Crystal; System; Functional; Remark; Log10 of the net rate per site in s⁻¹, ignoring competing reactions (150 °C); Log10 of the net rate per site in s⁻¹, ignoring competing reactions (250 °C); Log10 of the net rate per site in s⁻¹, ignoring competing reactions (350 °C); Log10 of the net rate per site in s⁻¹, ignoring competing reactions (450 °C)
dried a-SiO₂ with strained, exposed Si sites and 1.4 free OH/nm²; reaction O-H* + SnCl4 → O-SnCl3* + HCl, 1.45 nm² cell, gas at 10 Pa; transition-state theory on optB88-vdW//r2SCAN+rVV10; "r2SCAN+rVV10 missed its lab check on sticking probabilities; one patch of a glass that a learned potential made; the slab has a lower form; with estimated vibrations"; -1.3; -1.1; -0.9; -0.7